DFT results

actinium cobalt manganese oxide (Ac2CoMnO6) (C2/m) by PBE+U → highest magnetic moment on any atom 2.97 Bohr magnetons, magnetisation μ_0M 0.55 T, energetic preference for ferromagnetism over the lowest-lying alternative ordering 41 meV per magnetic atom
LaWC2 (Cmcm) by r2SCAN → magnetic moment 0.00 μB per atom